Simulation summary

Calculations on the V_Mn (q = 0) defect in spinel MnYb2Se4 (28-atom host supercell, chemical potentials taken from the elemental phases) with PBEsol (remark: doubtful) yield a defect formation energy of 2.51 eV.
With HSE06, we obtain for the (10-11) surface of RuCu2Al6 (space group P-3m1) (9.9 Å film) a work function of 4.01 eV.